1. cubic Rb2WCl6 (Fm-3m), in the Cs2WCl6 lattice: PBEsol density of electronic states g(E) within roughly 0.2 eV on either side of the Fermi level 1.322 states/eV per atom
2. wurtzite SiC, (11-20) in-plane biaxial strain of +1.6%: GFN1-xTB (tight binding) calculated electronic band gap 2.59 eV [experimental value: unstrained SiC (2H, P63mc): band gap = 3.2 eV]
3. trigonal AlBPSb (P3m1), at 9 gigapascals: r²SCAN (remark: doubtful) conduction-band effective mass 0.35 m0
4. orthorhombic Sc2InYN4 (Cmmm): PET-OMat-S (machine-learned potential) average volume per atom 12.7 A^3/atom
5. rhombohedral Li5Cd2 (R-3m): LDA enthalpy of formation -0.21 eV per atom
6. rock-salt KH: rSCAN calculated electronic band gap 3.81 eV
7. orthorhombic NiAl2 (Cmcm): PBE density of electronic states g(E) within roughly 0.2 eV on either side of the Fermi level 0.454 states/eV per atom
8. cubic CuAg2Sn (Fm-3m): LAK average volume per atom 19.1 A^3/atom